First-principles data

Compound, Symmetry, Functional, Remark, Highest phonon wavenumber at q = 0 (without LO–TO splitting) [cm^-1]
L12 Pt3Ti, Pm-3m, AM05, doubtful: the differences between the cells may be largely numerical noise or rounding; without LO-TO splitting, 194
CoFe2Ni, P4mm, MEAM (force field), without LO-TO splitting, 282